Compound; Symmetry; System; Functional; Remark; Result
monoclinic ZrO2; -; substitutional tungsten impurity at the zirconium site, charge 0, spin 1, about C1 symmetry, nucleus: W with 7 O at 2.02 to 2.20 Å, part of the defect and with the most spin; HSE06; "transition-metal guests' couplings missed their lab check; the orbital term is left out, and may be large; the isotropic part lacks core polarization; in a test radical the isotropic part was over 25% off the all-electron value"; anisotropic ¹⁸³W hyperfine coupling constant b (A∥ = a + 2b) 9.55 MHz
GaN; -; complex formed by a substitutional indium impurity at the gallium site and a substitutional zinc impurity at the gallium site, spin-polarized, total moment 1 μB at charge state 0 and 0 μB at charge state -1; r²SCAN + one-dimensional multiphonon theory with HSE06 coupling; "from an extrapolated curve; such values missed their lab check badly, and real capture can be far faster"; hole trapping cross-section at 300 K, direct multiphonon mechanism, trap charge -1 before capture 9.7e-15 cm²
quartz (SiO2); #154; complex formed by a substitutional carbon impurity at the silicon site and a substitutional zirconium impurity at the silicon site, charge +1, spin 1/2, about C1 symmetry, nucleus: C with 3 O at 1.25 to 1.30 Å, part of the defect, 2.61 Å from the atom with the most spin; DD-PBE0 on HSE06 geometries; -; "A_iso(¹³C) -0.23 MHz; dipolar part of the ¹³C hyperfine interaction, (A∥ − A_iso)/2 1.04 MHz; site spin magnetisation (Voronoi-cell integration) 0.000 electrons"
dissociation of adsorbed CH3CH(CH3)OH to adsorbed CH3CH(CH3)O and H on Ru(0001) with 2.5 preadsorbed acetylacetonate ligands per nm²; -; 1.59 nm² cell, acac: acetylacetonate; optB88-vdW//rev-vdW-DF2; "the same calculation in rev-vdW-DF2 missed its lab check on clean surfaces' barriers; the barrier may be too high, as the path starts above the reactants' lowest state; any barrier to entering the layer is left out"; transition-state energy relative to the gas-phase reactant -0.22 eV
bond-breaking step (CH3)2NNH2* → N(CH3)2* + NH2* on Rh(111) with a pre-adsorbed (Cp) layer of 1.9 nm⁻²; -; supercell area of 1.57 nm²; RPBE//rev-vdW-DF2; the reactant is unbound in this method, so this means little; activation energy from the adsorbed reactant 0.40 eV
monoclinic HfO2; P21/c; N on O's site next to interstitial Cu, charge +2, on the O site with 3 Hf at 2.04 to 2.14 Å, atom: Hf with 6 O at 2.04 to 2.22 Å, 1 N at 2.16 Å and 1 Cu at 2.56 Å, 2.2 Å from the defect; r²SCAN ΔSCF; "such values missed their lab check, which had only other elements; the frozen core may make Hf's shifts 10 to 20% too large"; "change in hafnium 4f binding energy from its perfect-crystal value 0.12 eV; Hf 4f initial-state CLS vs. defect-free bulk 0.23 eV; ΔE_B(Hf 4f) due to final-state effects (vs. the pristine host) -0.11 eV"
Si2Cl6* → 2 SiCl3* reaction on silicon-terminated NbSi2(10-12) carrying a 3.3 nm⁻² N(CH3)2 precoverage; -; supercell area of 1.53 nm²; harmonic transition-state theory on rev-vdW-DF2; "this method missed its lab check on clean surfaces' barriers; an adsorbed state may be short-lived; the surface itself rearranges; the layer rearranges into a higher form than its reference, and a lower one may exist; the search may have missed a lower arrangement of the layer; a lower path, on which other bonds change too, may exist; only an estimate, as no saddle converged; may be too fast, as any rise to the separated fragments isn't counted"; "log10 of the rate constant of the forward reaction in s⁻¹ at 200 °C -9.1; log10 of the rate constant of the forward reaction in s⁻¹ at 300 °C -5.6; log10 of the rate constant of the forward reaction in s⁻¹ at 400 °C -3.2"
Ge–O bond cleavage in Ge(OH)3-OGe(OH)3 (a cluster model of GeO2) by F⁻ in aqueous solution; -; associative attack at 1 molar etchant, with 6 more water molecules included explicitly; ωB97M-V/C-PCM//B3LYP-D4; this method missed its lab check; "ΔG‡ at 25 °C (maximum rise in G from the reactants or any prior minimum) 55.7 kJ mol⁻¹; base-10 logarithm of the per-bond Eyring rate in s⁻¹ at 25 °C and an etchant concentration of 1 mol L⁻¹ 3.0"